compound; symmetry; measured; functional; G [GPa]; modulus of elasticity in tension [GPa]
ZnGa4As4S; R3m; -; r²SCAN+rVV10; 45; 113
Li2In2SiS6; Cc; -; r²SCAN+rVV10; 20; 49
MnGeO4; #109; -; r²SCAN+U; 141; 356
GaTiGe; #63; -; r²SCAN+rVV10; 81; 198
BaCr2O4; Pmmn; -; r2SCAN; 50; 134
Bi2O2BrCl; #129; -; r²SCAN+D4; 28; 70
SnRb2As2; #72; -; r²SCAN+rVV10; 7; 19
langasite-type TaGa3Ba3Si2O14; -; -; r2SCAN; 49; 126
A15 Nb3Ga; Pm-3n; -; r2SCAN; 42; 116
V2CrRbO7; #13; -; r²SCAN+U; 44; 109
InPd2O4; #88; -; r2SCAN; 69; 182
Cd4SiSe6; #9; -; r²SCAN+rVV10; 18; 47
La8Ge5Te; #82; -; PBEsol; 28; 72
Bi3Al4As; #215; -; r²SCAN+rVV10; 29; 74
Ni4UP2; #136; -; r2SCAN; 73; 193
TiO2-II; Pbcn; "TiO2 (rutile, P42/mnm): shear modulus = 108.1 GPa; TiO2 (tetragonal): Young's modulus = 283 GPa"; r2SCAN; 94; 248
BaCl2O8; #70; -; r²SCAN+rVV10; 18; 49
GdKS4; #125; -; r2SCAN; 26; 66
Ru2Ta; #139; -; r2SCAN; 86; 232
Ni6TaTi; #187; -; r2SCAN; 98; 258
Zn2Pd2Ba; #139; -; r2SCAN; 21; 58
SnCoY; #62; -; r2SCAN; 51; 126
BeB2; #63; BeB2 (P6/mmm): shear modulus = 154 GPa (ceramic, contains a small amount of Be2B, sample density 2.25 g/cm3); r2SCAN; 171; 387
Sr5Ti5O13; P4/m; -; r2SCAN; 80; 200